Formula & Symmetry & Theory & Result \\
\hline
EuLiAs$_{2}$O$_{7}$ & P1 & r²SCAN & electron DOS mass m$_{de}$ 8.4 mₑ; effective conduction band density of states (300 K) 6.1e+20 per cm³; energy difference from the first conduction band to the next with the same spin 3.58 eV; spin splitting between the conduction band edges 3.32 eV; hole mass 6.4 mₑ; valence-band density-of-states effective mass 4.7 mₑ \\
Bi6TeO12 & R-3 & GW (G0W0@r2SCAN) & theoretical band-gap energy 3.89 eV \\